DFT results

| Formula | Space group | Functional | Remark | Result |
|---|---|---|---|---|
| tetragonal BaSiAs2 | I-42d, no. 122 | r2SCAN+rVV10 and r2SCAN | signs depend on the cell's orientation | piezoelectric tensor component e14 0.14 C m⁻²; piezoelectric tensor component e36 0.65 C m⁻² |
| monoclinic Mo2Ba5O10 | Cc, no. 9 | r2SCAN+U and PBEsol+U | signs depend on the cell's orientation | piezoelectric tensor component e31 0.19 C m⁻²; piezoelectric tensor component e32 0.17 C m⁻²; piezoelectric tensor component e33 0.02 C m⁻²; piezoelectric tensor component e35 -0.02 C m⁻² |
| hexagonal AuLa3GeS7 | P63, no. 173 | DFT (r2SCAN) | signs depend on the cell's orientation | piezoelectric tensor component e14 -0.08 C m⁻²; piezoelectric tensor component e15 -0.22 C m⁻²; piezoelectric tensor component e31 -0.40 C m⁻²; piezoelectric tensor component e33 0.50 C m⁻² |
| langasite-type BNGS | - | DFT (r2SCAN) | signs depend on the cell's orientation | piezoelectric tensor component e11 -0.49 C m⁻²; piezoelectric tensor component e14 -0.05 C m⁻² |